Compound; System; Functional; Remark; Result
luzonite Ga3AlAs4; lanthanum on the gallium site, atomically ordered alloy, each species in equilibrium with its pure elemental phase; r2SCAN with HSE06 band edges; "not converged with the cell's size; not checked against measurements"; "formation energy with Fermi level in mid gap 0.07 eV; most stable charge with Fermi level in mid gap 0.00 e"
aqueous-phase reaction of HF2⁻ with SiH2(SiH3)-SiH3 (Si cluster model) that breaks the Si-Si bond; with 2 extra explicit water molecules and 1 M etchant, via an associative route other than the lowest route identified; ωB97M-V/C-PCM//B3LYP-D4; this method missed its lab check; Gibbs energy barrier at 25 °C (largest rise from the reactants or any minimum reached first) 108.1 kJ/mol
bare Ge(100), with buckled dimers (p(2×2)); Si atom (bonded to O and 3 C) of intact adsorbed SiMe3(OMe), coverage 0.78 per nm²; HSE06 ΔSCF on r2SCAN+rVV10 geometries; its lab check passed, but had no case like this; core-level Si 2p3/2 binding energy (from the vacuum level of the adsorbate-free surface, calibrated to one measured line) 106.53 eV
the reaction Ir(hfac)(CO)2* → Ir(hfac)(CO)* + CO* on Ir(211) precovered with 2.2 B per nm²; 1.82 nm² cell, hfac: hexafluoroacetylacetonate; r2SCAN+rVV10//rev-vdW-DF2; the same calculation in rev-vdW-DF2 missed its lab check on clean surfaces' barriers; "activation barrier from the adsorbed reactant 0.14 eV; energy of the transition state relative to the gas-phase reactant -3.75 eV"